Computed values

| Formula | System | Theory | Remark | Result |
|---|---|---|---|---|
| Mo (110), bare | reaction Mo(NtBu)2(NMe2)2 → Mo(NtBu)2(NMe2)* + NMe2* (Mo(NtBu)2(NMe2)2 = bis(tert-butylimido)bis(dimethylamido)molybdenum), 1.54 nm² supercell | rev-vdW-DF2//r2SCAN+rVV10 | not checked against measurements | ΔE, separated reactants → adsorbed products, annealed surface -5.17 eV |
| Cl/Si(100)-(2×1) with Cl-Si-Si-Cl dimers | etch step (*Si)2(*SiCl)Si• + CCl4(g) → (*Si)2(*SiCl)SiCl + CCl3(g) (the dangling bond taking Cl from CCl4), 1.18 nm² surface cell | HSE06-D3(BJ)//r2SCAN+rVV10 with a ωB97M-V cluster correction | not checked against measurements | overall reaction energy (isolated reactants to isolated products) -1.33 eV; final-state energy relative to the separated reactants (products still adsorbed) -1.60 eV; desorption energy E_des of the volatile product 0.27 eV |
| amorphous SiO2 with 4.1 OH/nm² | reaction OH* + nPrCOOH → C4H7O2* + H2O (nPrCOOH = butanoic acid), 1.45 nm² supercell | rev-vdW-DF2//r2SCAN+rVV10 | not checked against measurements; one patch of a glass that a learned potential made; the slab has a lower form | reaction energy with the products still adsorbed, referenced to the separated reactants -0.63 eV; overall reaction energy, separated reactants to separated products -0.03 eV; desorption energy E_des of the gas-phase product 0.61 eV |
| *AlClI2 → *AlI2 + *Cl on Al3Ta(110) (Al-terminated) | - | optB88-vdW//rev-vdW-DF2 | this method puts whole depositions too far uphill | ΔE of reaction with adsorbates at infinite separation 0.41 eV |
| splitting of surface-bound SiH3OC(CH3)(CHC(CH3)(O)) into surface-bound acac and SiH3 fragments on the RhSi(011) slab terminated by silicon (structure type MnP, cell edges b < a < c) | acac: acetylacetonate | RPBE//rev-vdW-DF2 | not checked against measurements; a lower, chelated state may have been missed | ΔE of reaction with adsorbates at infinite separation -0.44 eV |
| hydroxylated wz-ZnO(0001) with 5.6 bridging OH per nm² | reaction O-H* + GaMe3 → O-GaMe2* + CH4 (first ligand exchange), 1.08 nm² surface cell | HSE06-D3(BJ)//r2SCAN+rVV10 | not checked against measurements; the polar slab has an unscreened field | reaction energy ΔE, separated reactants → separated products -2.07 eV; reaction energy excluding product desorption (separated reactants to adsorbed products) -2.21 eV; desorption energy E_des (gaseous product) 0.14 eV |
| GaN(0001), with three Cl for every four top Ga atoms | etch step *GaCl + *N + HF(g) + HF(g) → *GaCl-F + *N-H + HF(g) (HF splitting its H-F bond over GaCl and N, with a second HF as the proton's relay), 1.05 nm² cell, N site starting with 1.93, 1.94, 1.95 and 1.98 Å bonds to Ga | r2SCAN+rVV10 | not checked against measurements; other bonds change too; the polar slab has an unscreened field; the product isn't quite the equation's | overall reaction energy, separated reactants to separated products 0.50 eV; E(adsorbed products) − E(separated reactants) 0.30 eV |
| organosilicate glass (SiCOH) with one methyl group to each Si (modelled as Si22C22O33H66) | reaction Si-CH3 + HCl → Si-Cl + CH4 of one molecule with one Si-CH3 bond, at one 1.84 Å bond picked as typical, with the attacked Si bonded to 3 O and 1 C, and the leaving C to 3 H and 1 Si at angles of 110°, 111° and 112° to the bond | PBE0-D3(BJ) on r2SCAN+rVV10 geometries | the same calculation in r2SCAN+rVV10 missed its lab check on reaction energies; the glass is a bond-switching model | E(reacted glass) + E(gas-phase by-product) − E(pristine glass) − E(gas-phase reactant) -1.08 eV |